Within GLLB-SC, TlO4Cl (space group F-43m) (+3% biaxial strain in the (001) plane) (remark: doubtful) is found to have a directionally averaged hole effective mass (harmonic mean) of 4.646 m₀.